First-principles data

[r2SCAN+rVV10] Sc2GaAlO6 (space group Cm, monoclinic), on the lattice of In2GaAlO6 (remark: doubtful): hole effective mass (harmonic mean over directions) = 2.439 m_0
[GGA-PBE] periclase (MgO), +2.4% biaxial strain in the (001) plane: hole effective mass (harmonic mean over directions) = 0.833 m_0
[LDA] ScB6N7 (space group Fmm2, orthorhombic), on the lattice of AlB6N7: hole effective mass (harmonic mean over directions) = 1.315 m_0
[GGA-PBE] Li2NbBiO6 (space group R3, rhombohedral), +4.5% biaxial strain in the (0001) plane (remark: doubtful): hole effective mass (harmonic mean over directions) = 3.015 m_0